Crystal	System	Functional	Remark	Result
Pca2₁ Hf0.5Zr0.5O2 with 6.25% Cr on cation sites, compensated by vacancies on 1.56% of O sites	stress-free, one quasi-random Hf15Zr15Cr2O63 cell, single domain, axis 1 the long one and 3 along the polarization as counted from fluorite	r²SCAN+rVV10	not checked against measurements	piezoelectric constant d33 -3.1 pm/V; piezoelectric constant d31 -2.1 pm/V; piezoelectric constant d32 -1.8 pm/V; piezoelectric constant d15 -2.8 pm/V; piezoelectric constant d24 6.6 pm/V; piezoelectric constant d33,f of a clamped film (along c) -4.33 pm/V
wurtzite AlN with In on 8.33% of the cation sites	stress-free, one quasi-random Al44In4N48 cell, single domain	HSE06	the same calculation in r2SCAN+rVV10 missed its lab check	piezoelectric constant d33 5.2 pm/V; piezoelectric constant d31 -2.2 pm/V; piezoelectric constant d15 -3.0 pm/V; piezoelectric constant d33,f of a clamped film (along c) 3.92 pm/V
wurtzite GaN with Mg on 4.17% of the cation sites and Ge on 4.17% of the cation sites	stress-free, one quasi-random Ga44Mg2Ge2N48 cell, single domain	HSE06	the same calculation in r2SCAN+rVV10 missed its lab check	piezoelectric constant d33 2.7 pm/V; piezoelectric constant d31 -1.4 pm/V; piezoelectric constant d15 -3.0 pm/V; piezoelectric constant d33,f of a clamped film (along c) 2.03 pm/V
wurtzite-structure Al0.67Sc0.33N with 4.17% of its cation sites occupied by Gd	stress-free, one quasi-random Al30Sc16Gd2N48 cell, single domain	HSE06	the same calculation in r2SCAN+rVV10 missed its lab check	piezoelectric constant d33 25.2 pm/V; piezoelectric constant d31 -9.1 pm/V; piezoelectric constant d15 -2.4 pm/V; piezoelectric constant d33,f of a clamped film (along c) 13.09 pm/V
wz-Zn0.67Mg0.33O alloyed with S at an anion fraction of 2.08%	stress-free, one quasi-random Zn32Mg16O47S cell, single domain	HSE06	the same calculation in r2SCAN+rVV10 missed its lab check	piezoelectric constant d33 12.5 pm/V; piezoelectric constant d31 -5.7 pm/V; piezoelectric constant d15 -9.0 pm/V; piezoelectric constant d33,f of a clamped film (along c) 6.79 pm/V
wurtzite Al0.75Sc0.25N with Mg on 6.25% of the cation sites and compensating vacancies on 2.08% of the N sites	stress-free, one quasi-random Al33Sc12Mg3N47 cell, single domain	r2SCAN	the same calculation in r2SCAN+rVV10 missed its lab check	piezoelectric constant d33 17.2 pm/V; piezoelectric constant d31 -6.2 pm/V; piezoelectric constant d15 -2.6 pm/V; piezoelectric constant d33,f of a clamped film (along c) 10.60 pm/V
wurtzite-structure Ga0.75Sc0.25N with 2.08% of its cation sites occupied by B	stress-free, one quasi-random Ga35Sc12BN48 cell, single domain	PBEsol	the same calculation in r2SCAN+rVV10 missed its lab check	piezoelectric constant d33 9.4 pm/V; piezoelectric constant d31 -3.8 pm/V; piezoelectric constant d15 -3.2 pm/V; piezoelectric constant d33,f of a clamped film (along c) 5.88 pm/V
Sc-doped wurtzite GaN with Sc on 16.7% of cation sites, confined to alternate (0001) planes	stress-free, Ga40Sc8N48 cell, single domain	r2SCAN	the same calculation in r2SCAN+rVV10 missed its lab check	piezoelectric constant d33 4.6 pm/V; piezoelectric constant d31 -2.0 pm/V; piezoelectric constant d15 -3.4 pm/V; piezoelectric constant d33,f of a clamped film (along c) 3.16 pm/V